Computed values

| Crystal | Method | Remark | Bond dissociation energy at 0 K [eV] |
|---|---|---|---|
| gas-phase dissociation SiH(OMe)2 → Si(OMe)2 + H | ωB97M-V//ωB97X-D3(BJ) | not checked against measurements | 1.55 |